DFT results

compound, symmetry, system, method, remark, VBM depth below vacuum [eV], experimental value
IrSbTe(010), #29, thickness t = 12.8 Å, DFT (PBE), -, 4.86, -
ordered Ga₀.₅Al₀.₅P(112̄0), #160, thickness t = 5.8 Å, DFT (PBE), -, 5.47, -
WMoTe₃Se, -, 2D sheet, PW91, doubtful, 4.97, -
beta-HgS, F-43m, "(110) surface, 12.5 Å film", HSE03, -, 5.92, HgS (phase not stated): ionisation energy = 5.9 eV (photoelectric threshold)